[DFT (PBE)] Ir2TaGa (P6_3/mmc, No. 194): net magnetization = 0.00 μB per atom
[DFT (PBEsol)] Ni2Ag15O3 (P-3m1): net magnetization = 0.00 μB per atom
[DFT (PBE)] CuTa2WS6 (Cc): net magnetization = 0.00 μB per atom
[r2SCAN meta-GGA] UW4C4 (I4/m): net magnetization = 0.18 μB per atom
[r2SCAN+U] Ba2CoO4 (P2_1/c, No. 14): net magnetization = 0.00 μB per atom
[r2SCAN meta-GGA] TaPt2 (Cmcm, No. 63): net magnetization = 0.00 μB per atom
[r2SCAN+rVV10] PtBrCl (Cm, No. 8): net magnetization = 0.00 μB per atom
[r2SCAN meta-GGA] CsKAu2S4 (P4/m, No. 83): net magnetization = 0.00 μB per atom
[r2SCAN meta-GGA] Tl2Te3 (C2/c, No. 15): net magnetization = 0.00 μB per atom
[r2SCAN+U] Cs2MnAuCl6 (I4/mmm, No. 139): net magnetization = 0.40 μB per atom
[DFT (PBE)] ScZrNi (Fmmm, No. 69): net magnetization = 0.00 μB per atom
[DFT (PBE)] CaMn4Pd3O12 (Im-3, No. 204): net magnetization = 0.00 μB per atom